LAK gives V4AlC3 MAX phase (P63/mmc) (ε_biax = +1.5% in the (0001) plane) a density of states within about 0.4 eV of the Fermi energy of 0.434 states/eV per atom.

LAK predicts that W2MoReS8 (Pmm2) has a density of states within about 0.4 eV of the Fermi energy of 0.228 states/eV per atom.